Simulation summary

ScBiO4 (C2/c) was studied in DFT-PBEsol, where its transverse speed of sound in a polycrystal equals 2.661 km/s and its elastic Debye temperature equals 389.5 K.

Within DFT-PBEsol, YSc3C2 (R-3m, rhombohedral) is found to have a transverse speed of sound in a polycrystal of 3.156 km/s and an elastic Debye temperature of 395.9 K.

Within DFT-PBEsol, Cs2AlGaF8 (I4/mmm, tetragonal) is found to have a transverse speed of sound in a polycrystal of 2.576 km/s and an elastic Debye temperature of 341.7 K.

Within PET-OMat-S (machine-learned potential), Ti6Mo3WAl2 (I4mm, tetragonal) is found to have a transverse speed of sound in a polycrystal of 1.767 km/s and an elastic Debye temperature of 236.4 K.

LaY2InN (P4/mmm, tetragonal) was studied in DFT-PBEsol, where its transverse speed of sound in a polycrystal equals 3.004 km/s and its elastic Debye temperature equals 347.3 K.

Within DFT-PBEsol, CaMg5Se6 (C2/m) is found to have a transverse speed of sound in a polycrystal of 3.114 km/s and an elastic Debye temperature of 371.9 K.

Within DFT-PBEsol, Sb4Te4Se3S (P1, triclinic) is found to have a transverse speed of sound in a polycrystal of 1.368 km/s and an elastic Debye temperature of 147.8 K.

Within DFT-PBEsol, MgZn5SSe5 (Pm, monoclinic) is found to have a transverse speed of sound in a polycrystal of 2.332 km/s and an elastic Debye temperature of 275.9 K.

Cu2AlGaSe2Te2 (C2) was studied in PET-OMAD-S (machine-learned potential), where its transverse speed of sound in a polycrystal equals 2.133 km/s and its elastic Debye temperature equals 246.2 K.

Within PET-OMat-S (machine-learned potential), Mg2Hg4TeSe5 (Cm, monoclinic) is found to have a transverse speed of sound in a polycrystal of 1.506 km/s and an elastic Debye temperature of 161.1 K.

TaNb2C3 (P-62c, hexagonal) was studied in DFT-PBEsol, where its transverse speed of sound in a polycrystal equals 3.073 km/s and its elastic Debye temperature equals 450.5 K.

Within DFT-PBEsol, WPt (Pmma, orthorhombic) is found to have a transverse speed of sound in a polycrystal of 2.807 km/s and an elastic Debye temperature of 377.3 K.

K2ScSbTeS3 (Pm, monoclinic) was studied in DFT-PBEsol, where its transverse speed of sound in a polycrystal equals 2.482 km/s and its elastic Debye temperature equals 276.4 K.

BaPtSn2Si (I4mm, tetragonal) was studied in DFT-PBEsol, where its transverse speed of sound in a polycrystal equals 2.222 km/s and its elastic Debye temperature equals 256.2 K.

Within DFT (LDA), YTi2AlC (P4/mmm, tetragonal) is found to have a transverse speed of sound in a polycrystal of 4.486 km/s and an elastic Debye temperature of 580.7 K.

Within PET-OMAD-S (machine-learned potential), Sc6BiSbPS3 (C2) is found to have a transverse speed of sound in a polycrystal of 3.090 km/s and an elastic Debye temperature of 377.5 K.

Ni3In2Sn (R32) was studied in SevenNet-l3i5 (machine-learned potential), where its transverse speed of sound in a polycrystal equals 1.673 km/s and its elastic Debye temperature equals 216.4 K.

CuAgCdSiSe2Te2 (P1, triclinic) was studied in MACE-MPA-0 (machine-learned potential), where its transverse speed of sound in a polycrystal equals 1.688 km/s and its elastic Debye temperature equals 186.6 K.

CaPbS2 (C2/m) was studied in DFT-PBEsol, where its transverse speed of sound in a polycrystal equals 2.550 km/s and its elastic Debye temperature equals 291.6 K.

Sr6Te4SSe (C2/m, monoclinic) was studied in PET-OMAD-S (machine-learned potential), where its transverse speed of sound in a polycrystal equals 2.219 km/s and its elastic Debye temperature equals 227.8 K.

ZrTiNi6 (Cmmm) was studied in PET-OMat-S (machine-learned potential), where its transverse speed of sound in a polycrystal equals 3.007 km/s and its elastic Debye temperature equals 432.3 K.

Within DFT-PBEsol, MgCd3STe3 (Amm2, orthorhombic) is found to have a transverse speed of sound in a polycrystal of 1.643 km/s and an elastic Debye temperature of 174.6 K.

Within SevenNet-0 (machine-learned potential), Hf3Ge3N8 (R-3m) is found to have a transverse speed of sound in a polycrystal of 3.054 km/s and an elastic Debye temperature of 447.8 K.

Within GFN1-xTB (tight binding), Al4InP4Sb (I-4, tetragonal) is found to have a transverse speed of sound in a polycrystal of 2.951 km/s and an elastic Debye temperature of 347.5 K.

Ba2MgInAu4Zn4 (C2/m, monoclinic) was studied in MACE-MPA-0 (machine-learned potential), where its transverse speed of sound in a polycrystal equals 1.509 km/s and its elastic Debye temperature equals 176.1 K.

Zr3TiPb2O4 (Amm2, orthorhombic) was studied in DFT-PBEsol (remark: doubtful), where its transverse speed of sound in a polycrystal equals 2.408 km/s and its elastic Debye temperature equals 320.6 K.

Within PET-OMat-S (machine-learned potential), Sr3CaRh6Mg2 (R3m, rhombohedral) is found to have a transverse speed of sound in a polycrystal of 2.105 km/s and an elastic Debye temperature of 258.1 K.

K2CdGeS4 (C2, monoclinic) was studied in DFT-PBEsol, where its transverse speed of sound in a polycrystal equals 1.794 km/s and its elastic Debye temperature equals 201.4 K.

LuScTa2O8 (P2, monoclinic) was studied in DFT (LDA), where its transverse speed of sound in a polycrystal equals 2.633 km/s and its elastic Debye temperature equals 388.7 K.

Mg2VO3 (Immm, orthorhombic) was studied in DFT-PBEsol, where its transverse speed of sound in a polycrystal equals 5.219 km/s and its elastic Debye temperature equals 816.1 K.

Within DFT-PBEsol, Ca2FeO3 (Immm, orthorhombic) is found to have a transverse speed of sound in a polycrystal of 4.150 km/s and an elastic Debye temperature of 597.4 K.

In3P2As (C222, orthorhombic) was studied in DFT-PBEsol, where its transverse speed of sound in a polycrystal equals 2.444 km/s and its elastic Debye temperature equals 273.1 K.